- H3O⁺-mediated Si–O bond hydrolysis in SiF3–OSi(OH)F2 (SiO2 cluster model) in aqueous solution, plus 3 explicit H2O, etchant conc. 1 M, proceeding associatively: LC-ωPBE-D3(BJ)/SMD//B3LYP-D4 (remark: this method missed its lab check; probably too high, as the hydronium must stay beside the bond) ΔG of the reactant complex vs. separated reactants (25 °C) 32.9 kJ mol⁻¹, activation free energy from the separated reactants to the first transition state (Si–O bond formation) at 25 °C 56.1 kJ mol⁻¹, Gibbs energy of the addition intermediate at 25 °C measured from the isolated reactants 41.0 kJ mol⁻¹, free energy of the second transition state (Si–O bond breaking and 2 hydrogen transfers) with respect to the isolated reactants at 25 °C 69.0 kJ mol⁻¹, G(product complex) − G(separated reactants) at 25 °C 56.1 kJ mol⁻¹
- H3O⁺-mediated Si–N bond hydrolysis in Si(NH2)3–NHCH3 (SiCN cluster model) in aqueous solution, plus 3 explicit H2O, etchant conc. 1 M, proceeding associatively: r²SCAN-D4/SMD//B3LYP-D4 (remark: this method missed its lab check) ΔG of the reactant complex vs. separated reactants (25 °C) -39.4 kJ mol⁻¹, activation free energy from the separated reactants to the first transition state (Si–O bond formation) at 25 °C -14.2 kJ mol⁻¹, Gibbs free energy of the first intermediate (adduct) relative to the separated reactants at 25 °C -31.1 kJ mol⁻¹, Gibbs free energy change from the isolated reactants to the second transition state (involving 3 H transfers) at 25 °C -29.2 kJ mol⁻¹, Gibbs free energy change from the separated reactants to the second intermediate, an adduct, at 25 °C -102.7 kJ mol⁻¹, free energy of the third transition state (Si-N bond breaking) with respect to the isolated reactants at 25 °C -59.9 kJ mol⁻¹
- Si-O bond breaking (Al silicate cluster: Si(OH)3-OAl(OH)2(H2O), etching species: HF2⁻, solvent: water), plus 3 explicit H2O, etchant conc. 1 M, proceeding associatively: r²SCAN-D4/SMD//B3LYP-D4 (remark: this method missed its lab check; includes the metal's uptake of water; the metal may hold too few waters; forms with a further bridge, which can be much lower, were left out) ΔG of the reactant complex vs. separated reactants (25 °C) -34.6 kJ mol⁻¹, G_rel of the Si–F bond-forming, H-transfer transition state TS1 (25 °C, zero at separated reactants) 19.5 kJ mol⁻¹, Gibbs free energy of the first intermediate (adduct) relative to the separated reactants at 25 °C 7.0 kJ mol⁻¹, Gibbs free energy change from the isolated reactants to the second transition state (involving 3 H transfers) at 25 °C 13.3 kJ mol⁻¹, Gibbs free energy change from the separated reactants to the second intermediate, an adduct, at 25 °C -8.5 kJ mol⁻¹, free energy of the third transition state (Si-O bond breaking) with respect to the isolated reactants at 25 °C 2.4 kJ mol⁻¹
- aqueous cleavage of the Si-P bond of SiH2(OH)-PH2 (a cluster model of phosphorus-doped silicon) by HF, plus 3 explicit H2O, etchant conc. 1 M, proceeding associatively: PBE0-D3(BJ)/SMD//B3LYP-D4 (remark: this method missed its lab check) ΔG of the reactant complex vs. separated reactants (25 °C) 18.9 kJ mol⁻¹, Gibbs energy change at 25 °C on going from the separated reactants to transition state 1 (Si-F formation accompanied by 2 H transfers) 54.2 kJ mol⁻¹, Gibbs energy of the addition intermediate at 25 °C measured from the isolated reactants 49.8 kJ mol⁻¹, G(product complex) − G(separated reactants) at 25 °C -56.2 kJ mol⁻¹
- aqueous oxidation of the Si-Si bond of Si(AsH2)(SiH3)(OH)-SiH3 (a cluster model of silicon with arsenic) by HO2⁻, microsolvated by 3 additional H2O, c(etchant) = 1 mol/L, oxidation in multiple steps: PBE0-D3(BJ)/SMD//B3LYP-D4 (remark: this method missed its lab check) ΔG of the reactant complex vs. separated reactants (25 °C) -16.8 kJ mol⁻¹, activation free energy from the separated reactants to the first transition state (Si–O bond formation) at 25 °C 25.4 kJ mol⁻¹, Gibbs energy of the addition intermediate at 25 °C measured from the isolated reactants -1.0 kJ mol⁻¹, Gibbs free energy change from the separate reactants to transition state 2 (Si–O bond formation, Si–Si and O–O bond rupture, H transfer) at 25 °C 13.9 kJ mol⁻¹, G(product complex) − G(separated reactants) at 25 °C -513.4 kJ mol⁻¹
- water-induced Si–Cl scission in SiCl3-Cl under aqueous conditions, pure water, 3 explicit water molecules added, via the associative pathway: LC-ωPBE-D3(BJ)/SMD//B3LYP-D4 (remark: this method missed its lab check) ΔG of the reactant complex vs. separated reactants (25 °C) 26.0 kJ mol⁻¹, activation free energy from the separated reactants to the first transition state (Si–O bond formation) at 25 °C 50.9 kJ mol⁻¹, Gibbs free energy of the first intermediate (adduct) relative to the separated reactants at 25 °C 19.2 kJ mol⁻¹, G_rel of the 2nd TS (H transfer, 25 °C, reference: reactants at infinite separation) 22.3 kJ mol⁻¹, Gibbs free energy change from the separated reactants to the second intermediate, an adduct, at 25 °C 5.0 kJ mol⁻¹, free energy of the third transition state (Si-Cl bond breaking) with respect to the isolated reactants at 25 °C 8.6 kJ mol⁻¹
- the aqueous oxidation of the Ge-Ge bond of GeH2(GeH3)-GeH3 (a cluster model of germanium) by ClO⁻, 3 further explicit waters, etchant at 1 mol/L, one-step oxidation: PBE0-D3(BJ)/SMD//B3LYP-D4 (remark: this method missed its lab check) ΔG of the reactant complex vs. separated reactants (25 °C) 29.1 kJ mol⁻¹, Gibbs energy of the transition state relative to the separated reactants (2 Ge-O bonds form, Ge-Ge breaks and O-Cl breaks, 25 °C) 113.7 kJ/mol, G(product complex) − G(separated reactants) at 25 °C -289.0 kJ mol⁻¹
- Si-H oxidation in SiH(GeH3)2-H (SiGe model cluster) by CH3COOOH(aq), oxidation in a single elementary step, 1 molar etchant, 3 more waters included explicitly: ωB97M-V/SMD//B3LYP-D4 (remark: this method missed its lab check) ΔG of the reactant complex vs. separated reactants (25 °C) 23.2 kJ mol⁻¹, G(product complex) − G(separated reactants) at 25 °C -388.2 kJ mol⁻¹
- aqueous cleavage of the Si-O bond of Si(OH)2-O in the ring Si(OH)2O(SiH2O)3 (a cluster model of SiO2) by water, pure water, 3 explicit water molecules added, via the associative pathway: ωB97M-V/C-PCM//B3LYP-D4 (remark: this method missed its lab check) ΔG of the reactant complex vs. separated reactants (25 °C) 13.4 kJ mol⁻¹, activation free energy from the separated reactants to the first transition state (Si–O bond formation) at 25 °C 54.4 kJ mol⁻¹, Gibbs free energy of the first intermediate (adduct) relative to the separated reactants at 25 °C 53.8 kJ mol⁻¹, Gibbs free energy change from the separated reactants to the second intermediate, an adduct, at 25 °C 95.9 kJ mol⁻¹, G(product complex) − G(separated reactants) at 25 °C 33.1 kJ mol⁻¹
- breaking of the Si-N bond by HF2⁻(aq) in SiN_x modeled as the cluster Si(NH2)3-N(SiH3)2, plus 3 explicit H2O, etchant conc. 1 M, proceeding associatively: r²SCAN-D4/SMD//B3LYP-D4 (remark: this method missed its lab check) ΔG of the reactant complex vs. separated reactants (25 °C) 13.3 kJ mol⁻¹, activation free energy from the separated reactants to the first transition state (Si–F bond formation) at 25 °C 30.1 kJ mol⁻¹, Gibbs energy of the addition intermediate at 25 °C measured from the isolated reactants -16.1 kJ mol⁻¹, Gibbs energy of the Si–N cleavage/H-transfer transition state TS2 at 25 °C relative to the reactants at infinite separation 61.4 kJ mol⁻¹, G(product complex) − G(separated reactants) at 25 °C -38.4 kJ mol⁻¹
- Si–O bond-breaking step in the wet etching of SiO2 (modeled by the Si(OH)2F-OSiH3 cluster) by aqueous HF with H3PO4, associative route in 1 M pre-associated etchant with 3 extra explicit solvent waters: LC-ωPBE-D3(BJ)/SMD//B3LYP-D4 (remark: this method missed its lab check) ΔG of the reactant complex vs. separated reactants (25 °C) 19.6 kJ mol⁻¹, activation free energy from the separated reactants to the first transition state (Si–F bond formation) at 25 °C 48.1 kJ mol⁻¹, Gibbs free energy of the first intermediate (adduct) relative to the separated reactants at 25 °C 26.8 kJ mol⁻¹, G_rel of the 2nd TS (H transfer, 25 °C, reference: reactants at infinite separation) 39.3 kJ mol⁻¹, Gibbs free energy change from the separated reactants to the second intermediate, an adduct, at 25 °C 28.9 kJ mol⁻¹, G(product complex) − G(separated reactants) at 25 °C 31.9 kJ mol⁻¹
- aqueous-phase OH⁻ attack cleaving the Sn–N linkage of the Sn(OH)3-NHSn(OH)3 cluster representing an oxidized tin nitride surface, with 3 extra water molecules treated explicitly, 1 mol L⁻¹ etchant, via hydrolysis: ωB97M-V/SMD//B3LYP-D4 (remark: this method missed its lab check; includes the metal's uptake of water; the metal may hold too few waters; forms with a further bridge, which can be much lower, were left out) ΔG of the reactant complex vs. separated reactants (25 °C) -139.1 kJ mol⁻¹, ΔG‡ (Sn–N cleavage, 25 °C, vs. separated reactants) -85.2 kJ mol⁻¹, G(product complex) − G(separated reactants) at 25 °C -136.2 kJ mol⁻¹
- Ge–Ge bond scission by HF2⁻ in water for the germanium model cluster GeH(GeH3)2–GeH3, direct reaction in 1 M etchant without forming an adduct, 3 extra explicit solvent waters: r²SCAN-D4/SMD//B3LYP-D4 (remark: this method missed its lab check) ΔG of the reactant complex vs. separated reactants (25 °C) 26.4 kJ mol⁻¹, Gibbs energy of the transition state relative to the separated reactants (Ge-F forms, Ge-Ge breaks and H transfer, 25 °C) 157.0 kJ/mol, G(product complex) − G(separated reactants) at 25 °C 49.1 kJ mol⁻¹
- Si–H bond cleavage in the silicon cluster model SiH(SiH3)2-H by HF2⁻ in aqueous solution, plus 4 explicit H2O, etchant conc. 1 M, proceeding associatively: LC-ωPBE-D3(BJ)/SMD//B3LYP-D4 (remark: this method missed its lab check) ΔG of the reactant complex vs. separated reactants (25 °C) 29.6 kJ mol⁻¹, activation free energy from the separated reactants to the first transition state (Si–F bond formation) at 25 °C 76.4 kJ mol⁻¹, Gibbs energy of the addition intermediate at 25 °C measured from the isolated reactants 69.8 kJ mol⁻¹, ΔG_TS2 (Si-H breaking + H transfer, T = 25 °C, relative to the free reactants) 83.3 kJ mol⁻¹, G(product complex) − G(separated reactants) at 25 °C -29.8 kJ mol⁻¹
- the aqueous cleavage of the Si-N bond of Si(NH2)3-NHCH3 (a cluster model of SiCN) by OH⁻, 3 further explicit waters, etchant at 1 mol/L, associative path: ωB97M-V/C-PCM//B3LYP-D4 (remark: this method missed its lab check) ΔG of the reactant complex vs. separated reactants (25 °C) 34.2 kJ mol⁻¹, activation free energy from the separated reactants to the first transition state (Si–O bond formation) at 25 °C 80.9 kJ mol⁻¹, Gibbs free energy of the first intermediate (adduct) relative to the separated reactants at 25 °C 50.8 kJ mol⁻¹, Gibbs free energy change from the separated reactants to the second intermediate, an adduct, at 25 °C 42.9 kJ mol⁻¹, G(product complex) − G(separated reactants) at 25 °C -20.6 kJ mol⁻¹
- aqueous scission of the tin–oxygen bond in Sn(OH)2F-OSn(OH)3 (a molecular model for SnO2) by HF in the presence of H3O⁺, 1 M pre-complexed etchant, +3 explicit H2O, new metal-ligand bond forms first: r²SCAN-D4/SMD//B3LYP-D4 (remark: this method missed its lab check; includes the metal's uptake of water; the metal may hold too few waters; forms with a further bridge, which can be much lower, were left out) ΔG of the reactant complex vs. separated reactants (25 °C) -106.5 kJ mol⁻¹, Gibbs free energy at 25 °C of intermediate Int1 (after the metal binds a new ligand other than water, before bond cleavage) referenced to the infinitely separated reactants -166.0 kJ mol⁻¹, relative free energy of the bond-intact second intermediate bearing a new non-aqua ligand on the metal (25 °C, sum of isolated reactants set to zero) -109.7 kJ mol⁻¹, free energy of the third transition state (Sn-O bond breaking) with respect to the isolated reactants at 25 °C -103.2 kJ mol⁻¹, G(product complex) − G(separated reactants) at 25 °C -146.4 kJ mol⁻¹
- Si–Ge bond-breaking step in the wet etching of SiGe (modeled by the SiH2(GeH3)-GeH3 cluster) by aqueous HO2⁻ with retention of the etchant's O–O bond, plus 3 explicit H2O, etchant conc. 1 M, proceeding associatively: PBE0-D3(BJ)/SMD//B3LYP-D4 (remark: this method missed its lab check) ΔG of the reactant complex vs. separated reactants (25 °C) 22.5 kJ mol⁻¹, activation free energy from the separated reactants to the first transition state (Si–O bond formation) at 25 °C 34.8 kJ mol⁻¹, Gibbs free energy of the first intermediate (adduct) relative to the separated reactants at 25 °C 18.9 kJ mol⁻¹, relative Gibbs energy ΔG of INT2 (bond cleaved, incoming group bound to the central atom, 25 °C, separated reactants as zero) 38.9 kJ mol⁻¹, ΔG(separated reactants → H-transfer TS3) at 25 °C 43.1 kJ mol⁻¹, G(product complex) − G(separated reactants) at 25 °C -28.7 kJ mol⁻¹
- aqueous cleavage of the Si-O bond of Si(OH)-O at a bridgehead of the cage Si(OSiH2O)3SiH (a cluster model of SiO2) by OH⁻, plus 3 explicit H2O, etchant conc. 1 M, proceeding associatively: ωB97M-V/SMD//B3LYP-D4 (remark: this method missed its lab check) ΔG of the reactant complex vs. separated reactants (25 °C) -17.7 kJ mol⁻¹, Gibbs energy change at 25 °C on going from the separated reactants to transition state 1 (Si-O formation accompanied by 2 H transfers) 45.6 kJ mol⁻¹, Gibbs energy of the addition intermediate at 25 °C measured from the isolated reactants 0.6 kJ mol⁻¹, ΔG‡(TS2) with respect to the separated reactants for Si–O bond scission at 25 °C 16.8 kJ mol⁻¹, G(product complex) − G(separated reactants) at 25 °C -23.5 kJ mol⁻¹
- breaking of the Si-N bond by OH⁻(aq) in SiN_x modeled as the cluster Si(NH2)F2-NHSiH3, plus 3 explicit H2O, etchant conc. 1 M, proceeding associatively: r²SCAN-D4/SMD//B3LYP-D4 (remark: this method missed its lab check) ΔG of the reactant complex vs. separated reactants (25 °C) 23.3 kJ mol⁻¹, G_rel of the Si–O bond-forming, H-transfer transition state TS1 (25 °C, zero at separated reactants) 39.6 kJ mol⁻¹, Gibbs free energy of the first intermediate (adduct) relative to the separated reactants at 25 °C -44.2 kJ mol⁻¹, G_rel of the 2nd TS (H transfer, 25 °C, reference: reactants at infinite separation) -1.6 kJ mol⁻¹, Gibbs free energy change from the separated reactants to the second intermediate, an adduct, at 25 °C -0.9 kJ mol⁻¹, free energy of the third transition state (Si-N bond breaking with hydrogen transfer) with respect to the isolated reactants at 25 °C -0.5 kJ mol⁻¹
- the aqueous cleavage of the Si-Si bond of Si(OSiH3)(SiH3)2-SiH3 (a cluster model of silicon under its native oxide) by water, 3 further explicit waters, in pure water, associative path: ωB97M-V/SMD//B3LYP-D4 (remark: this method missed its lab check) ΔG of the reactant complex vs. separated reactants (25 °C) 25.3 kJ mol⁻¹, Gibbs energy change at 25 °C on going from the separated reactants to transition state 1 (Si-O formation accompanied by 2 H transfers) 98.1 kJ mol⁻¹, Gibbs free energy of the first intermediate (adduct) relative to the separated reactants at 25 °C 97.9 kJ mol⁻¹, Gibbs free energy of TS2 (Si–Si bond cleavage) relative to the separated reactants at 25 °C 107.3 kJ mol⁻¹, relative Gibbs energy ΔG of INT2 (bond cleaved, incoming group bound to the central atom, 25 °C, separated reactants as zero) 103.3 kJ mol⁻¹, G(product complex) − G(separated reactants) at 25 °C -70.9 kJ mol⁻¹
- aqueous cleavage of the Ga-N bond of [Ga(OH)3-NH2]⁻ (a cluster model of GaN in an alkali) by H2O2 (keeping its O-O bond), 3 extra explicit H2O, [etchant] = 1 M, incoming ligand coordinates to the metal first: ωB97M-V/C-PCM//B3LYP-D4 (remark: this method missed its lab check; includes the metal's uptake of water; the metal may hold too few waters) ΔG of the reactant complex vs. separated reactants (25 °C) -43.9 kJ mol⁻¹, activation free energy from the separated reactants to the first transition state (Ga–O bond formation) at 25 °C -8.8 kJ mol⁻¹, Gibbs free energy change from the separated reactants to the bond-intact intermediate bearing a new non-water ligand on the metal center at 25 °C -42.9 kJ mol⁻¹, ΔG‡(TS2) with respect to the separated reactants for Ga–N bond scission at 25 °C -33.0 kJ mol⁻¹, G(product complex) − G(separated reactants) at 25 °C -47.9 kJ mol⁻¹
- rupture of the Si–N linkage of Si(OH)3–NH2 (a molecular model of silicon nitride) on reaction with the F⁻ ion in water, no further explicit waters, etchant at 1 mol/L, associative path: LC-ωPBE-D3(BJ)/SMD//B3LYP-D4 (remark: this method missed its lab check; with so few waters the separated reactants lie too high, so the etchant seems too reactive) ΔG of the reactant complex vs. separated reactants (25 °C) -29.5 kJ mol⁻¹, activation free energy from the separated reactants to the first transition state (Si–F bond formation) at 25 °C 28.8 kJ mol⁻¹, Gibbs energy of the addition intermediate at 25 °C measured from the isolated reactants -13.1 kJ mol⁻¹, G(product complex) − G(separated reactants) at 25 °C -61.5 kJ mol⁻¹
- aqueous hydrolysis of the silicon–nitrogen bond by H2O in silicon nitride modeled as the Si(NH2)(OH)2-NH2 cluster, pure water, 3 explicit water molecules added, via the associative pathway: PBE0-D3(BJ)/SMD//B3LYP-D4 (remark: this method missed its lab check) ΔG of the reactant complex vs. separated reactants (25 °C) -0.6 kJ mol⁻¹, activation free energy from the separated reactants to the first transition state (Si–O bond formation) at 25 °C 51.6 kJ mol⁻¹, Gibbs free energy of the first intermediate (adduct) relative to the separated reactants at 25 °C 49.1 kJ mol⁻¹, G_rel of the 2nd TS (H transfer, 25 °C, reference: reactants at infinite separation) 51.4 kJ mol⁻¹, Gibbs free energy change from the separated reactants to the second intermediate, an adduct, at 25 °C 49.7 kJ mol⁻¹, ΔG(INT3, adduct) vs. separated reactants at 25 °C -8.5 kJ mol⁻¹
- HF-mediated Si–N bond cleavage in the Si(NH2)3-NHSiH3 cluster model of SiN_x in water, plus 3 explicit H2O, etchant conc. 1 M, proceeding associatively: LC-ωPBE-D3(BJ)/SMD//B3LYP-D4 (remark: this method missed its lab check) ΔG of the reactant complex vs. separated reactants (25 °C) -1.6 kJ mol⁻¹, activation free energy from the separated reactants to the first transition state (Si–F bond formation) at 25 °C 8.5 kJ mol⁻¹, Gibbs free energy of the first intermediate (adduct) relative to the separated reactants at 25 °C -51.2 kJ mol⁻¹, Gibbs free energy change from the separated reactants to the second intermediate, an adduct, at 25 °C 3.5 kJ mol⁻¹, ΔG(separated reactants → H-transfer TS3) at 25 °C 6.8 kJ mol⁻¹, ΔG(INT3, adduct) vs. separated reactants at 25 °C -7.8 kJ mol⁻¹
- aqueous cleavage of the Si-O bond of Si(CH(CH3)2)(OH)2-OSiH3 (a cluster model of a low-k film or a silane's monolayer) by F⁻, plus 3 explicit H2O, etchant conc. 1 M, proceeding associatively: ωB97M-V/C-PCM//B3LYP-D4 (remark: this method missed its lab check) ΔG of the reactant complex vs. separated reactants (25 °C) 15.9 kJ mol⁻¹, activation free energy from the separated reactants to the first transition state (Si–F bond formation) at 25 °C 49.9 kJ mol⁻¹, Gibbs energy of the addition intermediate at 25 °C measured from the isolated reactants 44.2 kJ mol⁻¹, ΔG‡(TS2) with respect to the separated reactants for Si–O bond scission at 25 °C 67.6 kJ mol⁻¹, G(product complex) − G(separated reactants) at 25 °C 30.7 kJ mol⁻¹
- Si-Ge bond breaking by H2O in the water-solvated SiH(GeH3)(OH)-GeH3 cluster model of SiGe, +3 explicit H2O, pure H2O, direct, no adduct: ωB97M-V/C-PCM//B3LYP-D4 (remark: this method missed its lab check) ΔG of the reactant complex vs. separated reactants (25 °C) 18.9 kJ mol⁻¹, relative free energy of the first TS at 25 °C (Si–O formation, Si–Ge rupture and H transfer, separated reactants taken as zero) 91.6 kJ mol⁻¹, ΔG(INT) relative to isolated reactants (bond cleaved, new group on central atom, T = 25 °C) 70.4 kJ mol⁻¹, G(product complex) − G(separated reactants) at 25 °C -66.1 kJ mol⁻¹
- acid hydrolysis of the Si–F bond in Si(OH)F2-F by aqueous H3O⁺, plus 3 explicit H2O, etchant conc. 1 M, proceeding associatively: LC-ωPBE-D3(BJ)/SMD//B3LYP-D4 (remark: this method missed its lab check; probably too high, as the hydronium must stay beside the bond) ΔG of the reactant complex vs. separated reactants (25 °C) 32.0 kJ mol⁻¹, activation free energy from the separated reactants to the first transition state (Si–O bond formation) at 25 °C 53.0 kJ mol⁻¹, Gibbs free energy of the first intermediate (adduct) relative to the separated reactants at 25 °C 47.9 kJ mol⁻¹, G_rel of the 2nd TS (H transfer, 25 °C, reference: reactants at infinite separation) 59.9 kJ mol⁻¹, Gibbs free energy change from the separated reactants to the second intermediate, an adduct, at 25 °C 42.9 kJ mol⁻¹, free energy of the third transition state (Si-F bond breaking with hydrogen transfer) with respect to the isolated reactants at 25 °C 77.0 kJ mol⁻¹
- the aqueous cleavage of the Ga-O bond of Ga(OH)2(H2O)-OGa(OH)2(H2O) (a cluster model of Ga2O3) by acetic acid, 3 further explicit waters, etchant at 1 mol/L, a path on which the metal first binds the new group: ωB97M-V/SMD//B3LYP-D4 (remark: this method missed its lab check; includes the metal's uptake of water; the metal may hold too few waters; forms with a further bridge, which can be much lower, were left out) ΔG of the reactant complex vs. separated reactants (25 °C) -0.1 kJ mol⁻¹, G_rel of the Ga–O bond-forming, H-transfer transition state TS1 (25 °C, zero at separated reactants) 4.4 kJ mol⁻¹, Gibbs free energy change from the separated reactants to the bond-intact intermediate bearing a new non-water ligand on the metal center at 25 °C -22.6 kJ mol⁻¹, ΔG‡(TS2) with respect to the separated reactants for Ga–O bond scission at 25 °C 22.8 kJ mol⁻¹, G(product complex) − G(separated reactants) at 25 °C 1.0 kJ mol⁻¹
- B-O bond-breaking reaction of water with the borosilicate glass model B(OH)2-OSi(OH)3 in aqueous solution (aided by H2SO4), associative route in 1 M pre-associated etchant with 3 extra explicit solvent waters: LC-ωPBE-D3(BJ)/SMD//B3LYP-D4 (remark: this method missed its lab check) ΔG of the reactant complex vs. separated reactants (25 °C) 23.0 kJ mol⁻¹, activation free energy from the separated reactants to the first transition state (B–O bond formation) at 25 °C 51.4 kJ mol⁻¹, Gibbs free energy of the first intermediate (adduct) relative to the separated reactants at 25 °C 26.8 kJ mol⁻¹, Gibbs free energy change from the separated reactants to the second intermediate, an adduct, at 25 °C 48.4 kJ mol⁻¹, free energy of the third transition state (B-O bond breaking) with respect to the isolated reactants at 25 °C 54.1 kJ mol⁻¹, G(product complex) − G(separated reactants) at 25 °C 17.5 kJ mol⁻¹
- Ge–O bond cleavage by aqueous F⁻ in Ge(OH)3-OSi(OH)3 (a cluster model of SiGe oxide), plus 3 explicit H2O, etchant conc. 1 M, proceeding associatively: r²SCAN-D4/SMD//B3LYP-D4 (remark: this method missed its lab check) ΔG of the reactant complex vs. separated reactants (25 °C) -18.9 kJ mol⁻¹, activation free energy from the separated reactants to the first transition state (Ge–F bond formation) at 25 °C -6.7 kJ mol⁻¹, Gibbs energy of the addition intermediate at 25 °C measured from the isolated reactants -20.8 kJ mol⁻¹, ΔG‡(TS2) with respect to the separated reactants for Ge–O bond scission at 25 °C 34.9 kJ mol⁻¹, G(product complex) − G(separated reactants) at 25 °C -15.7 kJ mol⁻¹
- aqueous GeH2(SiH3)-OH + H3PO4 reaction (Ge–O cleavage, SiGe cluster model), plus 3 explicit H2O, etchant conc. 1 M, proceeding associatively: ωB97M-V/SMD//B3LYP-D4 (remark: this method missed its lab check) ΔG of the reactant complex vs. separated reactants (25 °C) 17.2 kJ mol⁻¹, G_rel of the Ge–O bond-forming, H-transfer transition state TS1 (25 °C, zero at separated reactants) 46.4 kJ mol⁻¹, Gibbs energy of the addition intermediate at 25 °C measured from the isolated reactants 9.3 kJ mol⁻¹, G(product complex) − G(separated reactants) at 25 °C -2.2 kJ mol⁻¹
- the aqueous cleavage of the Ge-Ge bond of GeH(GeH3)(OH)-GeH3 (a cluster model of germanium) by OH⁻, 3 further explicit waters, etchant at 1 mol/L, associative path: r²SCAN-D4/SMD//B3LYP-D4 (remark: this method missed its lab check) ΔG of the reactant complex vs. separated reactants (25 °C) 8.1 kJ mol⁻¹, G_rel of the Ge–O bond-forming, H-transfer transition state TS1 (25 °C, zero at separated reactants) 34.9 kJ mol⁻¹, Gibbs free energy of the first intermediate (adduct) relative to the separated reactants at 25 °C 31.7 kJ mol⁻¹, Gibbs free energy of TS2 (Ge–Ge bond cleavage) relative to the separated reactants at 25 °C 67.8 kJ mol⁻¹, relative Gibbs energy ΔG of INT2 (bond cleaved, incoming group bound to the central atom, 25 °C, separated reactants as zero) 54.1 kJ mol⁻¹, ΔG(separated reactants → H-transfer TS3) at 25 °C 62.8 kJ mol⁻¹